Simulation summary

When K2AgU3Se8 (Cm) is calculated with r2SCAN+rVV10, the net moment is 0.36 μB/atom.
We ran DFT-r2SCAN on Ti4Ta2Nb (P-1) and found that its net moment is 0.00 μB/atom.
When Na4CuPd3O8 (C2/m) is calculated with DFT-r2SCAN, the net moment is 0.00 μB/atom.
We ran r2SCAN+rVV10 on LiTl2USe4 (P2/m) and found that its net moment is 0.00 μB/atom.
We ran r2SCAN+rVV10 on RbMnAuTe2 (Cmme) and found that its net moment is 0.00 μB/atom.
We ran r2SCAN+U on Na2TlNiO4 (P2/m) and found that its net moment is 0.00 μB/atom.
We ran r2SCAN+rVV10 on K2NbBr6 (I4/mmm) and found that its net moment is 0.11 μB/atom.
When KVBrCl4 (C2/m) is calculated with r2SCAN+U+rVV10, the net moment is 0.14 μB/atom.